amorphous SiO₂ slab with an areal density of 4.1 OH per nm², etch step (*O)2Si(OH)2 + HF(g) → (*O)2SiF(OH) + H2O(g) (HF replacing OH, with a neighbouring group of the surface as the proton's relay), Si site, starting Si-O bonds (Å): 1.60, 1.63, 1.64, 1.64, cell 1.45 nm²; rev-vdW-DF2//r²SCAN+rVV10 (remark: not checked against measurements; one patch of a glass that a learned potential made; one site of one small amorphous model; the surface is metastable, as it has a lower form); adsorption energy before reaction (negative if bound) -0.74 eV; ΔE (separated reactants → separated products) -0.05 eV; ΔE (separated reactants → separated products, best site) -0.27 eV; energy of reaction from the isolated reactants to the adsorbed products, without desorption -0.20 eV
adsorbate-free Si(001)-2×1 with SB steps in the rebonded configuration, reaction PH3(g) → PH2* + H* (dissociative adsorption) at the two atoms of the upper terrace's last dimer (bare Si and bare Si), slab model with a 4.73 nm² lateral cell; rev-vdW-DF2//r²SCAN+rVV10 (remark: not checked against measurements; a bare dimer is flat rather than buckled in some state; the steps were kept buckled, though a level form with spins is lower in some methods); adsorption energy before reaction (negative if bound) -1.11 eV